r²SCAN predicts that tetragonal (P42/nmc) ZrO2 with Ni on 9.38% of the cation sites and compensating vacancies on 4.69% of the O sites (stress-free, one quasi-random Zr29Ni3O61 cell) (remark: the same calculation in r2SCAN+rVV10 missed its lab check; the tetragonal cell is distorted, and is tetragonal only on average) has a mean static relative permittivity at constant strain of 35.9, a smallest principal component of the clamped static dielectric tensor of 26.0, a middle principal static relative permittivity at fixed strain of 33.8 and a highest principal static k value at fixed strain of 47.8.

LDA gives TiO₂ in the rutile structure with Ga on 1 of the Ti sites and H on 1 of the interstitial sites in 8 formula units (configuration: lowest energy found, geometry: stress-free, space group: P1, axes: ideal rutile with a ≤ b, single domain, 0 K, fixed strain) (remark: the same calculation in r2SCAN+rVV10 missed its lab check; undoped rutile TiO2 comes out much too soft) an average static dielectric constant of 114, a total (electronic + ionic) dielectric constant along a of 95.7, a zero-frequency dielectric constant for E ∥ b of 116 and a static dielectric constant along c of 130.

PBEsol predicts that Ga-doped SrHfO₃ perovskite with 1 Ga on Hf sites and 1 interstitial hydrogen per 8 f.u. (most stable configuration found, fully relaxed, P1 symmetry, pseudocubic a ≤ b ≤ c, clamped single-domain values at 0 K) (remark: the same calculation in r2SCAN+rVV10 missed its lab check) has an average static dielectric constant of 28.8, a total (electronic + ionic) dielectric constant along a of 26.8, a zero-frequency dielectric constant for E ∥ b of 27.8 and a static dielectric constant along c of 31.7.

r²SCAN+rVV10 gives Ba-doped, O-deficient tetragonal ZrO₂ (P42/nmc) with Ba on 6.25% of cation sites and compensating vacancies on 3.12% of O sites (epitaxially strained to the (001) plane of the polar phase at 0% biaxial strain, in its own lowest-energy orientation, single Zr₃₀Ba₂O₆₂ SQS) (remark: this method missed its lab check; the tetragonal cell is distorted, and is tetragonal only on average; linear only in small fields) a mean static relative permittivity at constant strain of 33.8, a static ε_33^S/ε_0 (axis 3 along both the film normal and the fourfold axis) of 29.8, a smallest principal component of the clamped static dielectric tensor of 27.8, a middle principal static relative permittivity at fixed strain of 34.5 and a highest principal static k value at fixed strain of 39.1.